Relaxed structures from a DFT study of an ordered monolayer of the phosphonic acid C6H7O3P (R-PO(OH)2 → RPO3H* + ½ H2, R = phenyl) on bare Nb(110)

They can include metastable forms, forms that only their symmetry keeps from distorting, and reference structures, such as a clean host or a free molecule. Many lattices were held, and may come from another functional. Learned potentials proposed many of the starting structures, and made any amorphous part.

A slab (12 C, 12 H, 20 Nb, 6 O and 2 P atoms), relaxed in rev-vdW-DF2 with the first 10 atoms held:
52
Lattice="-6.6563 2.6895 0 -0.9509 -5.3791 0 0 0 36" pbc="T T F"
Nb -2.853 -4.034 1
Nb -6.656 -1.345 1
Nb -3.804 -1.345 1
Nb -0.951 -1.345 1
Nb -4.755 1.345 1
Nb -4.755 -2.69 3.329
Nb -1.902 -2.69 3.329
Nb -5.705 0 3.329
Nb -2.853 0 3.329
Nb 0 0 3.329
Nb -3.816 -1.348 5.641
Nb -0.954 -1.34 5.636
Nb -4.765 1.353 5.642
Nb -2.833 -4.044 5.659
Nb -6.668 -1.343 5.658
Nb -2.899 -0.034 7.918
Nb -5.77 0.058 7.878
Nb -4.748 -2.706 7.977
Nb -1.886 -2.677 7.966
Nb -6.638 2.667 8.052
H -3.379 -1.664 8.816
O -6.189 -2.051 9.693
O -1.418 -0.249 9.697
O -3.343 1.293 9.744
O -1.922 -3.185 10.137
O -5.66 0.332 10.226
H -4.753 0.813 10.262
P -2.879 -4.333 10.434
P -5.47 -1.196 10.792
O -4.025 -1.48 10.979
H -1.744 -1.43 11.925
C -2.198 0.675 12.163
H -6.229 2.235 12.252
C -6.173 -1.249 12.437
C -2.037 -0.642 12.624
H -3.696 -2.683 12.672
C -6.835 -2.368 12.938
C -3.546 -3.694 13.05
H -5.066 0.54 12.961
C -5.669 -0.29 13.331
C -2.246 -0.925 13.971
C -7.025 -2.503 14.315
H -2.082 -1.94 14.335
C -3.753 -3.992 14.398
C -5.867 -0.43 14.702
H -6.593 2.004 14.698
C -2.622 0.084 14.86
H -4.066 -3.197 15.08
C -6.554 -1.537 15.198
H -5.449 0.311 15.386
H -2.774 -0.151 15.917
H -6.705 -1.657 16.275

A slab (12 C, 12 H, 20 Nb, 6 O and 2 P atoms), relaxed in rev-vdW-DF2 with the first 10 atoms held:
52
Lattice="-6.6563 2.6895 0 -0.9509 -5.3791 0 0 0 36" pbc="T T F"
Nb -2.853 -4.034 1
Nb -6.656 -1.345 1
Nb -3.804 -1.345 1
Nb -0.951 -1.345 1
Nb -4.755 1.345 1
Nb -4.755 -2.69 3.329
Nb -1.902 -2.69 3.329
Nb -5.705 0 3.329
Nb -2.853 0 3.329
Nb 0 0 3.329
Nb -3.799 -1.354 5.634
Nb -0.943 -1.367 5.634
Nb -4.748 1.346 5.643
Nb -2.856 -4.016 5.672
Nb -6.669 -1.335 5.653
Nb -0.031 0.001 7.843
Nb -4.811 -2.632 7.947
Nb -2.829 -0.093 7.893
Nb -5.699 0.025 7.993
Nb -1.909 -2.699 8.144
H -4.204 -1.066 8.773
O -4.202 1.157 9.457
O -7.007 -0.105 9.745
O -0.942 -5.258 10.084
O -2.981 -3.07 10.087
O -2.384 -0.202 10.316
H -1.308 -0.108 10.346
P -3.984 -4.13 10.513
P -6.741 -1.378 10.648
O -5.284 -1.749 10.657
H -0.998 -1.571 11.89
H -4.553 -0.548 12.145
C -3.475 1.317 12.238
C -7.254 -0.956 12.321
H -3.404 -2.209 12.607
C -0.92 -2.328 12.672
C -4.191 0.251 12.794
H -6.872 -2.952 13.069
C -3.95 -3.034 13.056
C -7.159 -1.93 13.325
C -1.152 -1.994 14.006
C -4.438 0.228 14.166
H -1.435 -0.97 14.261
C -4.167 -3.089 14.431
H -5.032 -0.581 14.586
C -7.4 -1.592 14.658
C -1.061 -2.967 15
C -3.939 1.236 14.989
H -3.769 -2.302 15.071
H -7.318 -2.361 15.431
H -1.248 -2.703 16.046
H -4.12 1.204 16.068

A slab (12 C, 12 H, 20 Nb, 6 O and 2 P atoms), relaxed in rev-vdW-DF2 with the first 10 atoms held:
52
Lattice="2.8527 8.0686 0 -3.8036 2.6895 0 0 0 36" pbc="T T F"
Nb -1.902 1.345 1
Nb -2.853 4.034 1
Nb 0 4.034 1
Nb -0.951 6.724 1
Nb 1.902 6.724 1
Nb 0 0 3.329
Nb -0.951 2.69 3.329
Nb -1.902 5.379 3.329
Nb 0.951 5.379 3.329
Nb 0 8.069 3.329
Nb -2.83 4.041 5.638
Nb 1.885 6.729 5.643
Nb 0.927 9.391 5.592
Nb 0.023 4.036 5.662
Nb -0.962 6.722 5.674
Nb -0.977 2.629 7.735
Nb 2.777 8.079 7.932
Nb -1.861 5.416 8.019
Nb 0.987 5.41 7.951
Nb 0.032 8.086 8.001
O -1.292 3.916 9.628
O 1.189 3.984 9.776
O -3.555 2.643 10.137
O -0.112 8.285 10.27
H 0.16 1.29 10.578
P -0.101 3.633 10.58
H 0.737 7.19 10.723
O 1.356 6.379 10.902
P -0.922 9.412 10.929
O -0.044 2.172 11.093
H -1.161 6.298 11.391
C -0.379 4.439 12.175
C -0.906 5.731 12.287
H -1.272 1.428 12.528
C -0.566 9.539 12.692
H 1.14 6.837 13.212
C 0.733 9.526 13.208
H 0.299 2.72 13.286
C -0.11 3.725 13.352
C -1.105 6.296 13.542
C 2.158 6.86 13.59
H -1.493 7.306 13.615
C -1.909 1.476 14.586
C -0.339 4.287 14.609
C -0.834 5.58 14.709
H -0.887 1.46 14.968
C 2.373 6.85 14.966
H -0.113 3.706 15.507
C -0.131 9.54 15.472
H 1.513 6.841 15.639
H -1.014 6.04 15.686
H 0.044 9.533 16.551

A slab (12 C, 12 H, 20 Nb, 6 O and 2 P atoms), relaxed in rev-vdW-DF2 with the first 10 atoms held:
52
Lattice="2.8527 8.0686 0 -3.8036 2.6895 0 0 0 36" pbc="T T F"
Nb -1.902 1.345 1
Nb -2.853 4.034 1
Nb 0 4.034 1
Nb -0.951 6.724 1
Nb 1.902 6.724 1
Nb 0 0 3.329
Nb -0.951 2.69 3.329
Nb -1.902 5.379 3.329
Nb 0.951 5.379 3.329
Nb 0 8.069 3.329
Nb -2.848 4.028 5.645
Nb 0.005 4.019 5.647
Nb -0.965 6.709 5.641
Nb 1.902 6.736 5.604
Nb 0.942 9.402 5.624
Nb 0.959 5.402 7.831
Nb -0.958 2.603 7.909
Nb -0.963 10.71 7.938
Nb -1.883 5.337 7.995
Nb -0.059 8.088 7.981
O -0.381 4.414 9.355
O -0.191 8.225 10.228
O -0.86 2.242 10.274
O -2.23 5.854 10.289
O -0.876 10.676 10.276
H -0.479 1.285 10.415
P 0.125 3.496 10.519
H 0.599 6.965 10.7
O 1.238 6.198 10.929
P -1.036 9.291 10.937
H -2.375 3.888 11.928
C -0.235 3.962 12.201
H -1.308 1.138 12.433
C -1.565 4.017 12.645
C -0.607 9.294 12.69
H -1.964 6.702 12.785
C 0.806 4.071 13.129
C 0.72 9.252 13.146
H 1.131 6.667 13.305
C 2.166 6.651 13.64
C -1.836 4.195 13.995
H -2.87 4.222 14.33
C 0.521 4.218 14.487
C 0.993 9.282 14.511
H -0.828 1.204 14.855
C -0.8 4.296 14.923
C -1.357 9.347 15.006
H 1.343 4.261 15.203
C -0.037 9.324 15.447
H 1.622 6.692 15.721
H -1.025 4.406 15.988
H 0.191 9.346 16.516

A slab (12 C, 12 H, 24 Nb, 6 O and 2 P atoms), relaxed in rev-vdW-DF2 with the first 12 atoms held:
56
Lattice="5.7054 8.0686 0 -3.8036 2.6895 0 0 0 36" pbc="T T F"
Nb -1.902 1.345 1
Nb 0.951 1.345 1
Nb 0 4.034 1
Nb 2.853 4.034 1
Nb 1.902 6.724 1
Nb 4.755 6.724 1
Nb 0 0 3.329
Nb -0.951 2.69 3.329
Nb 1.902 2.689 3.329
Nb 0.951 5.379 3.329
Nb 3.804 5.379 3.329
Nb 2.853 8.069 3.329
Nb -1.902 1.346 5.645
Nb -2.852 4.031 5.649
Nb -0.004 4.035 5.636
Nb 2.851 4.037 5.63
Nb 1.912 6.724 5.643
Nb 0.961 9.414 5.644
Nb 1.898 2.701 7.729
Nb 2.871 8.069 7.756
Nb -0.959 2.687 7.997
Nb 0.013 8.05 7.969
Nb -3.773 2.732 8.099
Nb 0.966 5.419 8.056
O -3.543 2.823 10.224
O -0.983 2.976 10.178
O 1.198 5.473 10.178
O 3.785 5.615 10.157
H 0.54 2.715 10.643
H 1.51 8.041 10.586
O 2.456 7.675 10.653
O 1.481 2.35 10.764
P -2.287 3.45 10.846
P 2.463 6.077 10.789
H 3.749 8.99 12.206
C 2.505 5.691 12.538
C -2.207 3.041 12.593
H 0.425 5.1 12.611
H 0.798 8.912 12.767
C -2.049 1.696 12.972
C 1.35 5.224 13.182
H 1.377 2.393 13.276
C 3.696 5.857 13.263
C -2.312 4.038 13.573
C 3.693 9.428 14.325
C 1.39 4.923 14.545
C 3.73 5.549 14.622
H 3.819 8.383 14.617
C -2.272 3.692 14.925
H 0.486 4.56 15.041
H 0.862 8.354 15.177
C -2.126 2.355 15.302
C 2.578 5.083 15.264
H -2.363 4.473 15.684
H 2.609 4.839 16.329
H -2.095 2.085 16.36

A slab (12 C, 12 H, 24 Nb, 6 O and 2 P atoms), relaxed in rev-vdW-DF2 with the first 12 atoms held:
56
Lattice="0 8.0686 0 -5.7054 0 0 0 0 36" pbc="T T F"
Nb -4.755 1.345 1
Nb -1.902 1.345 1
Nb -2.853 4.034 1
Nb 0 4.034 1
Nb -3.804 6.724 1
Nb -0.951 6.724 1
Nb -2.853 0 3.329
Nb 0 0 3.329
Nb -3.804 2.689 3.329
Nb -0.951 2.689 3.329
Nb -4.755 5.379 3.329
Nb -1.902 5.379 3.329
Nb -4.737 1.338 5.63
Nb -1.909 1.327 5.624
Nb -5.69 4.031 5.643
Nb -0.975 6.742 5.64
Nb -3.811 6.75 5.641
Nb -2.848 4.024 5.666
Nb -0.881 2.58 7.797
Nb -4.71 5.451 7.817
Nb -0.048 0.064 7.929
Nb -1.978 5.391 7.91
Nb -3.73 2.665 8.054
Nb -2.886 8.045 8.119
O -1.674 4.928 10.149
O -0.123 0.107 10.187
O -0.795 2.612 10.213
O -3.369 2.949 10.18
O -3.259 7.754 10.234
H -0.674 1.622 10.427
H -0.194 5.506 10.403
O -4.917 5.806 10.363
P -2.043 3.522 10.669
P -4.642 7.358 10.735
C -2.019 3.547 12.462
C -4.673 7.475 12.524
H -2.794 0.467 12.639
H -3.925 4.574 12.561
H -0.102 2.546 12.676
H -0.88 6.454 12.713
C -3.088 4.164 13.134
C -3.641 0.069 13.204
C -0.944 3.017 13.192
C -0.063 6.961 13.239
C -3.074 4.258 14.525
C -3.703 0.215 14.591
C -0.944 3.102 14.586
C -0.114 7.101 14.626
H -3.901 4.753 15.039
H -2.898 0.74 15.113
H -0.107 2.681 15.148
H -0.965 6.692 15.177
C -2.002 3.727 15.252
C -4.788 7.763 15.302
H -1.994 3.801 16.342
H -4.832 7.871 16.389

A slab (12 C, 12 H, 24 Nb, 6 O and 2 P atoms), relaxed in rev-vdW-DF2 with the first 12 atoms held:
56
Lattice="5.7054 8.0686 0 -3.8036 2.6895 0 0 0 36" pbc="T T F"
Nb -1.902 1.345 1
Nb 0.951 1.345 1
Nb 0 4.034 1
Nb 2.853 4.034 1
Nb 1.902 6.724 1
Nb 4.755 6.724 1
Nb 0 0 3.329
Nb -0.951 2.69 3.329
Nb 1.902 2.689 3.329
Nb 0.951 5.379 3.329
Nb 3.804 5.379 3.329
Nb 2.853 8.069 3.329
Nb 0.942 1.337 5.64
Nb 0.006 4.042 5.6
Nb 1.91 6.728 5.644
Nb 0.953 9.416 5.646
Nb 3.801 9.409 5.647
Nb -0.934 6.731 5.656
Nb -0.955 2.713 7.76
Nb 1.005 5.384 7.799
Nb 1.917 2.724 7.962
Nb 5.67 8.026 7.958
Nb 0.067 8.107 8.101
Nb 2.867 8.07 8.078
O 0.021 0.401 10.165
O 2.065 2.931 10.198
O 0.813 5.307 10.235
O -0.064 7.64 10.191
O 3.142 8.367 10.2
O -1.253 2.544 10.344
H -2.186 2.944 10.415
H 0.817 4.322 10.403
P -1.293 0.959 10.718
P -0.42 6.248 10.692
C -0.419 6.259 12.482
C 4.394 8.965 12.506
H 3.302 5.727 12.6
H 2.32 8.36 12.597
H 0.762 1.508 12.716
H -0.34 4.092 12.673
C -0.161 1.236 13.238
C 3.329 4.793 13.168
C -0.383 5.051 13.2
C 3.211 8.618 13.177
C -0.197 1.224 14.632
C 3.304 4.803 14.563
C -0.395 5.071 14.594
C 3.182 8.614 14.573
H -0.351 4.129 15.145
H 3.25 5.759 15.092
H 2.255 8.353 15.09
H 0.704 1.479 15.196
C -0.457 6.291 15.276
C 4.328 8.95 15.3
H -0.471 6.304 16.369
H 4.302 8.945 16.393

A slab (12 C, 12 H, 24 Nb, 6 O and 2 P atoms), relaxed in rev-vdW-DF2 with the first 12 atoms held:
56
Lattice="-4.7545 5.3791 0 -3.8036 -5.3791 0 0 0 36" pbc="T T F"
Nb -2.853 -4.034 1
Nb -6.656 -1.345 1
Nb -3.804 -1.345 1
Nb -0.951 -1.345 1
Nb -4.755 1.345 1
Nb -1.902 1.345 1
Nb -4.755 -2.69 3.329
Nb -1.902 -2.69 3.329
Nb -5.705 0 3.329
Nb -2.853 0 3.329
Nb 0 0 3.329
Nb -3.804 2.69 3.329
Nb -6.652 -1.339 5.648
Nb -3.82 -1.347 5.596
Nb -0.967 -1.345 5.632
Nb -7.61 1.339 5.685
Nb -4.745 1.35 5.673
Nb -1.89 1.338 5.692
Nb -1.978 -2.648 7.835
Nb -3.798 2.763 7.86
Nb -4.772 -2.617 7.982
Nb -2.849 -0.108 7.986
Nb -5.648 -0.019 8
Nb -4.713 5.29 8.088
O -2.497 0.238 10.059
O -5.082 -2.808 10.211
O -8.185 0.095 10.218
O -5.637 0.56 10.184
H -4.544 1.73 10.343
O -3.77 2.403 10.327
O -2.43 -2.904 10.506
H -3.408 -2.659 10.525
P -2.39 1.627 10.681
P -7.019 0.89 10.78
H -3.105 -0.603 12.331
C -2.314 1.405 12.455
C -6.984 0.709 12.56
H -4.677 4.535 12.567
H -5.478 2.248 12.846
H -5.298 -2.012 12.872
C -2.761 0.189 13.001
C -7.813 -0.235 13.182
C -5.645 -2.958 13.299
C -6.124 1.51 13.331
C -2.745 0 14.382
C -7.781 -0.374 14.569
C -5.628 -3.157 14.68
C -6.096 1.36 14.717
H -3.087 -0.95 14.802
H -4.629 4.275 15.054
C -2.279 1.017 15.221
H -5.264 -2.363 15.336
C -6.925 0.419 15.336
H -5.416 1.971 15.315
H -2.26 0.865 16.304
H -6.904 0.307 16.424

A slab (24 Nb atoms), relaxed in rev-vdW-DF2 with the first 12 atoms held:
24
Lattice="-4.7545 5.3791 0 -3.8036 -5.3791 0 0 0 36" pbc="T T F"
Nb -2.853 -4.034 1
Nb -6.656 -1.345 1
Nb -3.804 -1.345 1
Nb -0.951 -1.345 1
Nb -4.754 1.345 1
Nb -1.902 1.345 1
Nb -4.754 -2.69 3.329
Nb -1.902 -2.69 3.329
Nb -5.705 0 3.329
Nb -2.853 0 3.329
Nb 0 0 3.329
Nb -3.804 2.69 3.329
Nb -2.852 -4.034 5.668
Nb -6.657 -1.344 5.667
Nb -3.803 -1.345 5.667
Nb -0.952 -1.344 5.666
Nb -4.754 1.345 5.666
Nb -1.901 1.346 5.665
Nb -4.756 -2.688 7.9
Nb -5.704 -0.001 7.9
Nb -2.851 0 7.903
Nb -0.001 0.002 7.904
Nb -6.654 2.69 7.904
Nb -3.803 2.692 7.901

A slab (12 C, 12 H, 24 Nb, 6 O and 2 P atoms), relaxed in rev-vdW-DF2 with the first 12 atoms held:
56
Lattice="5.7054 8.0686 0 -3.8036 2.6895 0 0 0 36" pbc="T T F"
Nb -1.902 1.345 1
Nb 0.951 1.345 1
Nb 0 4.034 1
Nb 2.853 4.034 1
Nb 1.902 6.724 1
Nb 4.755 6.724 1
Nb 0 0 3.329
Nb -0.951 2.69 3.329
Nb 1.902 2.689 3.329
Nb 0.951 5.379 3.329
Nb 3.804 5.379 3.329
Nb 2.853 8.069 3.329
Nb -1.885 1.332 5.646
Nb -2.854 3.997 5.623
Nb 1.882 6.705 5.641
Nb 4.754 6.732 5.614
Nb 0 4.051 5.676
Nb 2.836 4.052 5.693
Nb 2.835 8.076 7.735
Nb 1.851 2.617 7.796
Nb 3.78 5.453 7.933
Nb -0.88 2.594 8.022
Nb 1.908 10.737 8.027
Nb 0.956 5.421 8.055
O -0.642 5.472 9.695
O 2.474 5.199 9.799
O -1.064 2.712 10.229
O 2.083 10.555 10.227
P 2.566 3.879 10.619
H 0.37 3.21 10.696
H 4.455 8.28 10.722
P -2.301 2.129 10.928
H 1.591 7.164 11.039
O 3.527 8.618 10.975
O 1.199 3.436 11.237
C 1.105 7.079 12.014
C -0.266 6.797 12.107
C -2.422 2.673 12.635
H -0.369 3.343 12.815
H 5.011 7.448 12.781
H 2.92 7.462 13.093
C 1.856 7.243 13.177
C -1.321 3.198 13.326
C 2.063 10.563 13.309
H 1.864 3.802 13.447
C -0.873 6.703 13.37
C 1.253 7.143 14.432
C -0.114 6.88 14.526
C 0.041 0.156 14.651
C -1.445 3.537 14.674
H -0.581 3.944 15.205
H 4.789 8.095 15.162
C -2.661 3.364 15.338
H 1.852 7.278 15.337
H -0.597 6.81 15.504
H -2.754 3.638 16.392

A slab (12 C, 12 H, 28 Nb, 6 O and 2 P atoms), relaxed in rev-vdW-DF2 with the first 14 atoms held:
60
Lattice="4.7545 10.7582 0 -3.8036 2.6895 0 0 0 36" pbc="T T F"
Nb -1.902 1.345 1
Nb -2.853 4.034 1
Nb 0 4.034 1
Nb -0.951 6.724 1
Nb 1.902 6.724 1
Nb 0.951 9.413 1
Nb 3.804 9.413 1
Nb 0 0 3.329
Nb -0.951 2.689 3.329
Nb -1.902 5.379 3.329
Nb 0.951 5.379 3.329
Nb 0 8.069 3.329
Nb 2.853 8.069 3.329
Nb 1.902 10.758 3.329
Nb -2.84 4.032 5.608
Nb -0.009 4.047 5.65
Nb 1.855 6.709 5.616
Nb -1.003 6.741 5.692
Nb 0.973 9.415 5.671
Nb 3.844 9.401 5.69
Nb 2.866 12.069 5.663
Nb -0.88 2.671 7.758
Nb 2.803 7.97 7.778
Nb -3.701 2.692 7.931
Nb -1.971 5.389 8.002
Nb 0.879 5.42 8.014
Nb -0.135 8.127 8.025
Nb 1.979 10.748 8.043
O 2.502 9.243 9.682
O 1.244 12.053 9.749
O 0.642 5.463 10.247
O -0.135 7.934 10.263
O -1.795 5.955 10.445
H 1.329 4.021 10.502
P 3.762 9.139 10.581
P -0.312 6.518 10.81
H -0.079 9.593 10.789
H -2.991 3.248 11.235
O -0.059 10.438 11.334
C 3.753 10.333 11.906
C 0.014 0.541 11.982
C -0.21 6.524 12.597
H 0 4.367 12.704
H -0.448 8.67 12.819
H 1.944 9.551 12.806
C 2.73 10.306 12.866
C -0.004 1.476 13.018
H 0.803 2.211 13.088
C -0.056 5.3 13.272
C -0.302 7.717 13.33
C 2.708 11.258 13.884
C -1.036 1.462 13.96
H 1.896 11.255 14.615
C 0.025 5.276 14.662
C -0.218 7.684 14.723
H -1.06 2.207 14.76
H 0.163 4.325 15.182
H -0.293 8.616 15.288
C -0.051 6.468 15.39
H 0.018 6.447 16.48

A slab (12 C, 12 H, 28 Nb, 6 O and 2 P atoms), relaxed in rev-vdW-DF2 with the first 14 atoms held:
60
Lattice="4.7545 10.7582 0 -3.8036 2.6895 0 0 0 36" pbc="T T F"
Nb -1.902 1.345 1
Nb -2.853 4.034 1
Nb 0 4.034 1
Nb -0.951 6.724 1
Nb 1.902 6.724 1
Nb 0.951 9.413 1
Nb 3.804 9.413 1
Nb 0 0 3.329
Nb -0.951 2.689 3.329
Nb -1.902 5.379 3.329
Nb 0.951 5.379 3.329
Nb 0 8.069 3.329
Nb 2.853 8.069 3.329
Nb 1.902 10.758 3.329
Nb -1.89 1.346 5.639
Nb -2.863 4.04 5.613
Nb 0.991 9.431 5.599
Nb 0.002 4.064 5.657
Nb -0.978 6.726 5.692
Nb 1.892 6.721 5.682
Nb 3.849 9.405 5.69
Nb -1.002 2.719 7.764
Nb 0.078 8.153 7.769
Nb -1.981 5.363 7.937
Nb 1.959 10.736 7.889
Nb 0.917 5.346 8.046
Nb 2.981 8.03 8.035
Nb -3.752 2.728 8.099
O 0.43 6.911 9.647
O 1.694 4.006 9.783
O 3.245 8.106 10.278
O 4.492 10.406 10.311
O 1.909 10.802 10.263
H 2.864 11.01 10.503
P -0.812 6.953 10.586
H -0.8 9.187 10.833
P 0.625 11.633 10.78
H -1.909 4.265 10.921
O -0.842 8.326 11.36
C -1.23 4.475 11.756
C -0.619 5.733 11.875
H -1.409 2.498 12.594
C 0.693 11.619 12.568
C -0.944 3.482 12.693
H 0.805 9.456 12.694
H -0.324 0.327 12.755
C 0.259 5.991 12.939
H 0.75 6.963 13.019
C 4.463 10.133 13.29
C 0.772 10.394 13.253
C -0.067 3.737 13.75
C 0.528 4.995 13.878
H 0.166 2.948 14.47
C 0.802 10.378 14.646
H 1.223 5.195 14.697
C 0.692 12.798 14.685
H -0.287 0.289 15.243
H 0.869 9.425 15.175
C 0.758 11.578 15.362
H 0.781 11.562 16.455

A slab (12 C, 12 H, 28 Nb, 6 O and 2 P atoms), relaxed in rev-vdW-DF2 with the first 14 atoms held:
60
Lattice="-9.509 2.6895 0 -0.9509 -5.3791 0 0 0 36" pbc="T T F"
Nb -2.853 -4.034 1
Nb -9.509 -1.345 1
Nb -6.656 -1.345 1
Nb -3.804 -1.345 1
Nb -0.951 -1.345 1
Nb -7.607 1.345 1
Nb -4.754 1.345 1
Nb -7.607 -2.69 3.329
Nb -4.755 -2.69 3.329
Nb -1.902 -2.69 3.329
Nb -8.558 0 3.329
Nb -5.705 0 3.329
Nb -2.853 0 3.329
Nb 0 0 3.329
Nb -2.879 -4.045 5.636
Nb -9.497 -1.337 5.649
Nb -3.821 -1.318 5.635
Nb -5.719 -4.026 5.718
Nb -6.668 -1.367 5.651
Nb -0.946 -1.344 5.659
Nb -7.593 1.325 5.69
Nb -1.951 -2.676 7.824
Nb -10.414 -2.683 7.858
Nb -4.686 -2.581 7.946
Nb -5.76 -0.057 7.925
Nb -7.665 -2.65 7.965
Nb -8.584 -0.045 7.974
Nb -2.841 -0.024 7.99
O -0.662 -2.409 9.712
O -1.363 0.053 9.732
O -4.392 0.339 9.656
O -4.63 -2.683 10.305
O -7.079 -3.479 10.413
P -5.525 -3.865 10.644
P -1.189 -1.233 10.581
H -3.279 -2.029 10.86
H -9.701 -1.779 10.911
H -7.579 -3.062 11.161
O -2.482 -1.654 11.371
C -9.641 -2.434 11.789
C -9.561 1.848 11.91
H -6.037 -0.47 12.06
C -4.39 0.916 12.306
H -8.034 -1.32 12.704
C -5.25 -0.114 12.733
H -3.614 -3.243 12.802
C -8.694 -2.188 12.79
C -4.294 -4.029 13.136
C -9.513 1.046 13.061
H -0.709 -2.471 13.172
C -8.622 -3.017 13.919
C -5.071 -0.691 13.986
C -8.568 1.301 14.058
H -5.729 -1.501 14.312
C -3.171 0.761 14.389
H -7.874 -2.829 14.693
C -4.032 -0.255 14.817
H -8.528 0.662 14.944
H -3.304 -4.286 15.033
H -3.891 -0.716 15.797

A slab (12 C, 12 H, 28 Nb, 6 O and 2 P atoms), relaxed in rev-vdW-DF2 with the first 14 atoms held:
60
Lattice="4.7545 10.7582 0 -3.8036 2.6895 0 0 0 36" pbc="T T F"
Nb -1.902 1.345 1
Nb -2.853 4.034 1
Nb 0 4.034 1
Nb -0.951 6.724 1
Nb 1.902 6.724 1
Nb 0.951 9.413 1
Nb 3.804 9.413 1
Nb 0 0 3.329
Nb -0.951 2.689 3.329
Nb -1.902 5.379 3.329
Nb 0.951 5.379 3.329
Nb 0 8.069 3.329
Nb 2.853 8.069 3.329
Nb 1.902 10.758 3.329
Nb -1.897 1.343 5.614
Nb -2.841 4.043 5.629
Nb 3.792 9.408 5.645
Nb 0 4.022 5.695
Nb -0.951 6.718 5.656
Nb 1.901 6.732 5.654
Nb 0.944 9.426 5.666
Nb 4.744 10.76 7.711
Nb -0.011 8.068 7.776
Nb -0.951 2.648 7.908
Nb -1.892 5.371 7.979
Nb 2.838 8.102 7.993
Nb 0.94 5.363 8.091
Nb 1.901 10.75 8.104
O -1.876 5.122 10.189
O 0.691 5.254 10.229
O 2.82 7.745 10.163
O 1.603 10.545 10.214
H 0.402 2.638 10.51
O -0.555 3 10.492
H 1.245 7.94 10.525
O 0.306 8.325 10.515
P -0.567 4.582 10.784
P 0.329 9.916 10.77
H -0.714 6.942 12.398
C 0.28 10.188 12.538
C -0.623 4.781 12.564
H 2.293 10.968 12.625
H 2.045 6.775 12.743
H -0.562 2.668 13.029
C -0.695 6.087 13.081
C 1.392 10.733 13.197
C 2.915 7.198 13.257
C -0.61 3.682 13.434
C -0.746 6.284 14.46
C 2.86 7.449 14.627
C 1.329 10.976 14.57
C -0.658 3.889 14.814
H -0.808 7.3 14.857
H 2.196 11.398 15.085
H 1.943 7.229 15.179
C -0.724 5.186 15.327
C 0.165 10.682 15.284
H -0.636 3.031 15.491
H -0.763 5.344 16.407
H 0.118 10.881 16.357

A slab (12 C, 12 H, 28 Nb, 6 O and 2 P atoms), relaxed in rev-vdW-DF2 with the first 14 atoms held:
60
Lattice="4.7545 10.7582 0 -3.8036 2.6895 0 0 0 36" pbc="T T F"
Nb -1.902 1.345 1
Nb -2.853 4.034 1
Nb 0 4.034 1
Nb -0.951 6.724 1
Nb 1.902 6.724 1
Nb 0.951 9.413 1
Nb 3.804 9.413 1
Nb 0 0 3.329
Nb -0.951 2.689 3.329
Nb -1.902 5.379 3.329
Nb 0.951 5.379 3.329
Nb 0 8.069 3.329
Nb 2.853 8.069 3.329
Nb 1.902 10.758 3.329
Nb -1.915 1.383 5.624
Nb 0.001 4.024 5.645
Nb -0.929 6.715 5.591
Nb -2.884 4.054 5.692
Nb 1.933 6.737 5.676
Nb 0.959 9.395 5.697
Nb 3.783 9.405 5.677
Nb 1.054 5.302 7.796
Nb 1.91 10.834 7.836
Nb -1.015 2.74 7.907
Nb -1.891 5.443 7.905
Nb 0.005 7.974 7.934
Nb 4.563 10.841 8.011
Nb 2.861 8.034 8.087
O -1.77 3.998 9.651
O 0.695 10.661 9.739
O 1.319 8.192 9.781
H 0.503 3.343 10.146
O -0.22 0.366 10.269
P 1.149 9.472 10.64
P -2.886 3.979 10.742
H -1.058 7.585 10.858
H 3.235 10.287 10.916
O 0.502 2.792 11.016
O 2.467 9.848 11.413
C -1.079 8.25 11.73
H 2.062 12.125 11.819
C -0.067 9.203 11.918
C -2.28 3.422 12.32
H 0.874 4.75 12.478
C -2.279 2.044 12.568
C 1.671 5.479 12.642
C -0.1 10.047 13.038
H -1.758 5.383 13.082
H 0.682 10.794 13.187
C -1.753 4.308 13.272
C -1.737 1.544 13.75
C 1.633 6.333 13.747
H 3.04 11.222 13.92
C 2.656 7.262 13.952
H 0.796 6.282 14.448
C -1.231 3.802 14.463
C -1.214 2.424 14.7
H 2.627 7.93 14.816
H -0.83 4.488 15.213
H -0.787 2.036 15.628

A slab (12 C, 12 H, 28 Nb, 6 O and 2 P atoms), relaxed in rev-vdW-DF2 with the first 14 atoms held:
60
Lattice="4.7545 10.7582 0 -3.8036 2.6895 0 0 0 36" pbc="T T F"
Nb -1.902 1.345 1
Nb -2.853 4.034 1
Nb 0 4.034 1
Nb -0.951 6.724 1
Nb 1.902 6.724 1
Nb 0.951 9.413 1
Nb 3.804 9.413 1
Nb 0 0 3.329
Nb -0.951 2.689 3.329
Nb -1.902 5.379 3.329
Nb 0.951 5.379 3.329
Nb 0 8.069 3.329
Nb 2.853 8.069 3.329
Nb 1.902 10.758 3.329
Nb -2.819 4.052 5.599
Nb 1.865 6.713 5.628
Nb 2.855 12.079 5.644
Nb 0.016 4.047 5.68
Nb -0.971 6.725 5.685
Nb 0.949 9.424 5.665
Nb 3.8 9.402 5.704
Nb -0.879 2.675 7.743
Nb -3.701 2.736 7.843
Nb -0.075 8.067 7.765
Nb 2.762 8.026 7.91
Nb 1.909 10.755 8.046
Nb -1.925 5.363 8.137
Nb 0.933 5.413 8.157
O 2.554 9.394 9.741
O 1.29 12.157 9.725
O -2.152 5.482 10.229
O 1.042 5.284 10.345
H -0.763 1.034 10.468
P 3.824 9.644 10.593
P 1.673 4.073 11.074
H 0.02 6.417 11.094
O 3.861 11.117 11.203
H -1.119 3.58 11.442
O -0.638 7.059 11.518
H 1.683 8.062 11.637
C 3.747 8.59 12.024
C 2.536 7.941 12.307
C -0.652 3.561 12.433
C 0.726 3.804 12.571
H 1.989 11.634 12.655
C 1.04 11.151 12.891
H -2.508 3.158 13.45
C 2.425 7.166 13.461
C -1.433 3.321 13.562
H 1.479 6.664 13.681
C 1.313 3.801 13.843
H -1.417 6.668 13.942
C 0.917 10.372 14.041
C -0.29 9.727 14.325
H 1.775 10.255 14.708
C -0.844 3.318 14.83
C 0.525 3.559 14.97
H -0.38 9.114 15.226
H -1.46 3.134 15.714
H 0.984 3.553 15.962
